KCdP$_3$ (P2$_1$2$_1$2$_1$), (111) surface plane | r²SCAN (remark: may be polar) | surface energy: 0.4 J/m2
InSb3O6 (P21/c), (110) surface | r2SCAN+rVV10 | surface energy: 0.6 J/m2
ZnGa$_4$ON$_4$ (Imm2), (001) surface plane | r²SCAN | surface energy: 1.9 J/m2
Pb$_2$TeI$_2$ (R$\bar{3}$m), (0001) surface plane | r2SCAN+rVV10 | surface energy: 0.1 J/m2
ordered Mg$_{0.5}$Zn$_{0.5}$SiN$_2$ (P2$_1$), (20$\bar{1}$) surface plane | r²SCAN | surface energy: 2.2 J/m2
NbSe (R$\bar{3}$m), (0001) surface plane | r²SCAN (remark: perhaps lowered by a distortion) | surface energy: 0.9 J/m2
wurtzite MgTe, (10$\bar{1}$0) surface plane | r2SCAN+rVV10 | surface energy: 0.4 J/m2
YHfZr$_4$GeNbO$_{16}$ (P$\bar{4}$2m), (111) surface plane | r²SCAN | surface energy: 1.5 J/m2
KScMo$_3$O$_8$ (P6$_3$mc), (0001) surface plane | r2SCAN+U | surface energy: 0.2 J/m2
ErZr3Ru4 (Im-3m), (321) surface | r²SCAN | surface energy: 2.3 J/m2
TaW$_2$B (Cmcm), (001) surface plane | r²SCAN | surface energy: 3.7 J/m2
Cu$_4$Ge (I4/m), (100) surface plane | r²SCAN | surface energy: 1.4 J/m2